Computed values

Q: What does rev-vdW-DF2 give for MoSSe (space group P-3m1) (at 2 GPa)?
A: The average volume per atom is 18.2 Å^3/atom.